Calculated properties

ordered Zn0.25Hg0.75Te in #215; Stillinger-Weber (force field); ZnTe–HgTe mixing energy (F-43m endmembers as reference) 5.439 meV/atom